Simulation summary

Q: What does r2SCAN give for monoclinic Al₈Cu₂AgNi₃ in Pm (remark: doubtful: it includes the strain energy of another functional's geometry)?
A: The E_mix (ref. Ag₂CuAl₄ and Ni₂CuAl₄, both R3m) is 18.70 meV per atom.